DFT results

compound & case & method & remark & length of the shortest nitrogen–silicon bond [angstrom] & longest N-Si bond distance [angstrom] \\
\hline
amorphous Si3N4 with 4.3 NH2 and 4.3 NH per nm² & surface N atom (bonded to 3 Si; 3.0 Å below the surface's top heavy atom; one of 11 alike) & r2SCAN+rVV10 & one small patch, and a learned potential made the glass; the surface is metastable, as it has a lower form & 1.74 & 1.79 \\